DFT results

Task: estimate the PBEsol result for randomly distributed Pt_Mo substitutional defects in Mo [Im-3m] (12.0 defects per 100 lattice sites).
Answer: typical d_NN(Pt–Pt) 3.08 Å, typical interatomic distance from platinum to the closest molybdenum atom 2.69 Å and typical d_NN(Mo–Mo) 2.64 Å

Q: What does PBEsol give for Cl at the Σ3 (112)[1-10] symmetric tilt grain boundary (coherent twin) in bcc W (areal solute density 1.36 atoms/nm²) (remark: the same calculation in r2SCAN missed its lab check)?
A: The energy change on moving the solute from its most stable bulk W site to the most stable segregation site (negative if bound) is -0.70 eV.

Q: What does harmonic transition-state theory on r2SCAN+rVV10//rev-vdW-DF2 give for the reaction AlCl3* → AlCl2* + Cl* on Al-terminated RuAl(100) precovered with 1.9 PF3 per nm² (1.07 nm² cell) (remark: the same calculation in rev-vdW-DF2 missed its lab check on clean surfaces' barriers; may be too fast, as any rise to the separated fragments isn't counted)?
A: The log10 of the forward rate constant in s⁻¹ at 200 °C is 6.5, the log10 of the forward rate constant in s⁻¹ at 300 °C is 7.6, the log10 of the forward rate constant in s⁻¹ at 400 °C is 8.4 and the log₁₀ of the reaction probability per gas-surface collision at 300 °C, without blocking by the layer is 0.0.

Q: What does HSE06-D3(BJ)//r2SCAN+rVV10 give for the reaction C2H5* + H* → C2H6(g) (recombinative desorption) at the two atoms of one dimer (Ga-C2H5 and P-H) on otherwise adsorbate-free GaP(001)-2×4 with cation–anion mixed dimers (in-plane supercell area of 2.36 nm²) (remark: its k-points omit Γ, so the gap may be too wide; the surface rearranged as it relaxed)?
A: The theoretical band gap of the thin slab before the reaction step (surface states included) is 1.92 eV, the vacuum-referenced highest occupied level of the unreacted slab is -4.97 eV, the pre-reaction slab LUMO (vs. vacuum) is -3.05 eV, the theoretical E_LUMO − E_HOMO of the thin slab in the TS configuration (surface states counted) is 1.96 eV, the theoretical thin-slab band gap including surface states after the reaction and removal of any gaseous product is 1.93 eV and the E_HOMO (slab, vs. vacuum, after reaction, any gas product removed) is -5.05 eV.

Q: What does r2SCAN+rVV10//rev-vdW-DF2 give for *IrF6 → *IrF5 + *F on Ir(211) predosed with fluorine to 11.0 atoms nm⁻² (in-plane cell area 1.09 nm²) (remark: the same calculation in rev-vdW-DF2 missed its lab check on clean surfaces' barriers; the layer rearranges into a higher form than its reference, and a lower one may exist; the barrier may be too high, as the path starts above the reactants' lowest state; a lower path, on which other bonds change too, may exist)?
A: The forward barrier E_a,fwd, referenced to the adsorbed reactant is 1.10 eV.

Q: What does HSE06 + one-dimensional multiphonon theory give for Ru(i) in Si (N↑ − N↓ equivalent to 1 μB at q = +1 and 2 μB at q = 0) (remark: from an extrapolated curve; other routes probably dominate; such values missed their lab check badly, and real capture can be far faster)?
A: The direct nonradiative multiphonon hole capture cross section at T = 300 K, initial charge state 0 is 4.9e-18 cm², the direct nonradiative multiphonon hole capture cross section at T = 150 K, initial charge state 0 is 3.6e-18 cm², the direct nonradiative multiphonon hole capture cross section at T = 450 K, initial charge state 0 is 5.7e-18 cm², the hole capture coefficient C_p at 300 K by direct multiphonon capture, initial charge state 0 is 7.6e-11 cm³/s and the E_a(σ_p) near 300 K, q = 0 before capture is 0.01 eV.

Q: What does r2SCAN give for Au on Ti's site in tetragonal SrTiO3 [I4/mcm] (net spin 1 μB at charge 0 and 0 μB at charge -1) (remark: one charge is never the lowest (negative U); depends on the cell's size; may include a distortion of the host itself; such values missed their lab check)?
A: The E_rel (q = 0, from the q = -1 geometry) is 1.03 eV, the S (q = 0, from the q = -1 geometry) is 40, the effective phonon frequency ħΩ for charge state 0 in the 0/-1 configuration coordinate diagram is 20 meV, the E_rel (q = -1, from the q = 0 geometry) is 1.05 eV, the S (q = -1, from the q = 0 geometry) is 40 and the effective phonon frequency ħΩ for charge state -1 in the 0/-1 configuration coordinate diagram is 20 meV.

Q: What does transition-state theory on r2SCAN+rVV10 give for the reaction Si-O + HCl → Si-Cl + H-O of one molecule with one Si-O bond in boron-doped amorphous silica (4 B per 15 Si, Si30B8O72 supercell) (one site selected for low TS energy, d(Si–O) = 1.62 Å, ∠Si–O–B = 136°, attacked Si with 4 O neighbors, leaving O with 1 B and 1 Si) (remark: not checked against measurements; the glass is a bond-switching model; rough, as the saddle's unstable mode wasn't resolved; no tunnelling or back reaction)?
A: The common logarithm of the preexponential factor A in s⁻¹ (T = 900 °C, zero-point contribution included) is 11.2.